First-principles data

According to r2SCAN molecular dynamics, one impact of a neutral 50 eV Ar atom on α-cristobalite SiO2 (101) with 4.9 Q3 silanols/nm², after 4.9 HCl/nm² was added (incidence along the normal, b = 1.42 Å to Cl at height 2.3 Å above the top and b = 0.07 Å to H at height 0.8 Å above the top, aimed 0.1 Å from the highest Si atom, slab at 0 K) (remark: one trajectory, not a mean) has a highest single-atom oxygen recoil energy in the target of 6.08 eV, a highest single-atom hydrogen recoil energy in the target of 1.24 eV and a highest single-atom chlorine recoil energy in the target of 10.28 eV. According to DD-PBE0 on HSE06 geometries, Si on Hf's site next to W on Hf's site in monoclinic HfO2 (P21/c) (charge -2, spin 1, about C1 symmetry, nucleus: W with 6 O at 2.02 to 2.24 Å, part of the defect and with the most spin) (remark: transition-metal guests' couplings missed their lab check; may be spin-contaminated; much of the isotropic part may be the PAW potential's error; the PAW potential made test molecules' isotropic parts too large; the orbital term is left out, and may be large; the isotropic part lacks core polarization) has an A_iso(¹⁸³W) of -277 MHz.